Calculated properties

1. the aqueous reaction H3PO4 + Si(OH)(OSiH3)2(NHSiH3) → Si(OH)(OSiH3)(NHSiH3)(OP(O)(OH)2) + SiH3(OH), undissociated molecules at 1 mol/L in pure water, no explicit solvent: ωB97M-V/SMD//B3LYP-D4 (remark: checked against only a few measurements) reaction free energy at 25 °C 7.5 kJ mol⁻¹, ΔE_rxn (electronic) -1.3 kJ mol⁻¹
2. gaseous Rh(SiH3), name: (silyl)rhodium: binary-encounter-Bethe (BEB) theory on Hartree-Fock orbitals with an ωB97M-V threshold (remark: not checked against measurements; Hartree-Fock's electronic state may differ from DFT's) ionization rate constant Kiz for Maxwellian electrons at Te = 2 eV 5.5e-16 m³/s, ionization rate constant Kiz for Maxwellian electrons at Te = 3 eV 3.6e-15 m³/s, ionization rate constant Kiz for Maxwellian electrons at Te = 5 eV 2e-14 m³/s, ionization rate constant Kiz for Maxwellian electrons at Te = 10 eV 8.6e-14 m³/s
3. the aqueous cleavage of the Si-H bond of Si(OH)-H on an edge of a ten-atom cage cut from silicon and capped with H, as on a (100) face (a cluster model of silicon) by HF2⁻, 3 further explicit waters, etchant at 1 mol/L, associative path: ωB97M-V/SMD//B3LYP-D4 (remark: this method missed its lab check) electronic energy ΔE of the prereaction complex referenced to the free reactants -40.8 kJ mol⁻¹, ΔE_elec of TS1 (Si–F formation, 2 H transfers) vs. separated reactants -16.2 kJ mol⁻¹, ΔEel(separated reactants → intermediate adduct) -29.2 kJ mol⁻¹, electronic energy of the second transition state relative to the separated reactants (Si-H breaks and 2 H transfers) 29.5 kJ/mol, electronic energy of the post-reactive complex measured from the reactants at infinite separation -99.5 kJ mol⁻¹
4. gaseous Mo(NtBu)2(NMe2), name: bis(tert-butylimido)(dimethylamido)molybdenum: ωB97M-V without VV10//ωB97X-D3(BJ) (remark: not checked against measurements) isotropic static electronic polarizability 30.6 Å^3
5. C at the Σ11 (113)[1-10] symmetric tilt grain boundary in fcc Rh, interstitial, 1.19 solute atoms per nm²: PBEsol + Landauer transport (remark: the same calculation in r2SCAN missed its lab check on pure metals' clean boundaries; may not be converged) additional specific resistance due to the solute 0.012 fΩ m², specific resistance 0.213 fΩ m², mean electron reflectivity 33.4 %, Landauer conductance per unit cross-sectional area 1.564 ×10¹⁵ S/m²
6. amorphous InGaZnO4 of low density (4.75 g/cm³), H atom (no metal; nearest O at 2.91 and 3.33 Å; H at 0.747 Å) at an O vacancy holding two H (charge +1; as H2; the missing O was bonded to 1 Ga and 2 Zn; nearest metals Ga at 1.8 Å, Zn at 2.6 Å, Zn at 2.8 Å, In at 3.1 Å and Ga at 3.7 Å): LAK on r²SCAN geometries (remark: a learned potential made the glass; the structure isn't a minimum in HSE06; this form is never the stable one in HSE06) s-projected atomic spin population (PAW sphere) 0.001 electrons
7. rhombohedral LiNbO3 in R3c, No. 161, point defect Sb_Li: DD-RSH-CAM (remark: this charge state isn't settled) nearest-neighbour Sb–O distance, charge state +4 1.95 Å, Sb dopant offset from the lattice site at q = +4 0.14 Å, nearest-neighbour Sb–O distance, charge state +2 2.15 Å, Sb dopant offset from the lattice site at q = +2 0.07 Å
8. amorphous Al2O3 at zero adsorbate coverage, reaction Al* + TiF4(g) → [1 Ti in Al's place, with 1 F adsorbed]* + AlF3(g) at a top Al atom (originally bonded to 3 O), lateral cell area of 1.11 nm²: ωB97M-V//r²SCAN+rVV10 (remark: not checked against measurements; one patch of a glass that a learned potential made) calculated reaction energy of the conversion reaction -0.66 eV